Calculated properties

formula & system & theory & remark & result \\
\hline
a bilayer of H-WSeTe (Se-W-Te from the bottom) on H-WSeTe (Te-W-Se from the bottom) in AbA CbC stacking & sites lettered from the bottom, anions in capitals & r2SCAN+rVV10 & not checked against measurements & energy relative to AbA BaB stacking 14.62 meV per unit cell; vertical distance between the nearest atomic planes of adjacent layers 3.243 Å; interlayer shear frequency ω$_S$ in the rigid-layer model 11.5 cm⁻¹; layer-breathing phonon frequency with the layers treated as rigid 22.2 cm⁻¹ \\
bilayer of H-MoSTe (S-Mo-Te from the bottom) with its upper layer shifted 7/12 of the cell's long diagonal from AbA AcA stacking & sites lettered from the bottom, anions in capitals, AbA BaB is at 1/3 & r2SCAN+rVV10 & not checked against measurements; rough, as the gap is nearly or fully closed & energy relative to AbA BaB stacking 26.20 meV per unit cell; vertical distance between the nearest atomic planes of adjacent layers 3.437 Å; electrostatic potential difference (vacuum above minus vacuum below) 2600.0 mV \\